Compound & Symmetry & Case & Theory & Remark & ΔHf [eV atom⁻¹] \\
\hline
rhombohedral Ge3Pb3C4 & R3m & - & SevenNet-l3i5 (machine-learned potential) & doubtful: it relaxed to a cell whose proportions differ from the given one's by over 8% & 1.1 \\
Fe5PtNi6 & Immm & - & PBEsol & - & -0.1 \\
Hf2FeIn & P4/mmm & - & LDA & - & -0.3 \\
Fr3HF2 & P-3m1 & - & r2SCAN+SOC & - & -1.9 \\
tetragonal PtNi2In & I-4m2 & - & r2SCAN+rVV10 & doubtful: it includes the strain energy of another functional's geometry & -0.2 \\
tetragonal Sc5Ag4Tl & P4/mmm & - & OFR2 & - & -0.3 \\
HfZrCuAuSn4 & Pmm2 & - & MACE-MPA-0 (machine-learned potential) & - & -0.3 \\
trigonal Hf2Zr2NbS10 & P3m1 & - & r2SCAN+D3(BJ) & - & -1.7 \\
rhombohedral V6GaN & R-3 & - & HSE06 & doubtful: it includes the strain energy of another functional's geometry & -0.5 \\
orthorhombic B3AlN3As & Pmm2 & - & PBEsol & - & -0.7 \\
rhombohedral MnCu4Sn & R3m & - & BEEF-vdW & doubtful: it includes the strain energy of another functional's geometry & 0.1 \\
tetragonal Mn2Cu9Sb & P4/mmm & - & N12 & doubtful: it includes the strain energy of another functional's geometry & 0.1 \\
rhombohedral Ru2Cu3 & R-3m & - & r²SCAN & - & 0.1 \\
NiCu & Pm-3m & - & revTPSS & doubtful: it includes the strain energy of another functional's geometry & 0.1 \\
monoclinic PbAl2O4 & P21/m & - & LDA & doubtful: it includes the strain energy of another functional's geometry & -2.7 \\
Hf3Mo2C2N3 & R3m & - & HSE06 & doubtful: it includes the strain energy of another functional's geometry & -0.9 \\
tetragonal Ba2MgCd4Al3 & P-4m2 & - & rev-vdW-DF2 & doubtful: it includes the strain energy of another functional's geometry & -0.2 \\
trigonal LiAlW2O8 & P-3m1 & - & rSCAN & doubtful: it includes the strain energy of another functional's geometry & -2.5 \\
monoclinic SrMnNiGa2 & C2 & - & PET-OMat-S (machine-learned potential) & - & -0.2 \\
tetragonal BaCa3Mg4P4H4 & I4mm & - & r²SCAN & - & -0.9 \\
orthorhombic FeCoNi3 & Imm2 & - & r²SCAN & - & -0.1 \\
rhombohedral Pb3Mg2Se2Te3 & R3m & - & PET-OMat-S (machine-learned potential) & - & -0.6 \\
orthorhombic NaAu3ZrTe4 & Ima2 & - & vdW-DF3-opt2 & - & -0.4 \\
tetragonal ZrSiS4 & I41/amd & - & PBEsol & - & -1.1 \\
Mg2Pb4I11Br & Pm & - & vdW-DF-C09 & doubtful: it includes the strain energy of another functional's geometry & -1.3 \\
monoclinic Y3Sc3Ta2O14 & C2 & - & r²SCAN & - & -3.7 \\
hexagonal PdCu6Ge & P-6m2 & - & PBEsol & - & -0.1 \\
orthorhombic Fe5Ni4Si3 & Imm2 & ordered, space group Imm2, 67% unlike pairs & N12 & doubtful: it includes the strain energy of another functional's geometry & -0.4 \\
monoclinic Cr2Ta2C3 & C2/m & - & MACE-MPA-0 (machine-learned potential) & - & -0.5 \\
tetragonal Mg5CuIn & P4/mmm & - & PBEsol & - & -0.1 \\
trigonal Ta3VS6Se2 & P3m1 & - & rVV10 & - & -1.0 \\
monoclinic Sr2PdI & P21/m & - & MS1 & doubtful: it includes the strain energy of another functional's geometry & -1.0 \\